{"compound": "pair of neutral H and Na atoms in vacuum", "system": "lowest electronic state found, relative to the separate atoms", "method": "scalar-relativistic Hartree-Fock", "remark": "not checked against measurements", "pair interaction energy at an interatomic distance of 0.05 Å [eV]": 2339.2, "pair interaction energy at an interatomic distance of 0.07 Å [eV]": 1511.2, "pair interaction energy at an interatomic distance of 0.1 Å [eV]": 920.5, "pair interaction energy at an interatomic distance of 0.125 Å [eV]": 657.5, "pair interaction energy at an interatomic distance of 0.15 Å [eV]": 488.6, "pair interaction energy at an interatomic distance of 0.2 Å [eV]": 289.6}
{"compound": "pair of neutral Co and Se atoms in vacuum", "system": "lowest electronic state found, relative to the separate atoms", "method": "scalar-relativistic CCSD(T)", "remark": "not checked against measurements", "pair interaction energy at an interatomic distance of 1.4 Å [eV]": 12.68, "pair interaction energy at an interatomic distance of 1.5 Å [eV]": 6.494, "pair interaction energy at an interatomic distance of 1.6 Å [eV]": 2.542}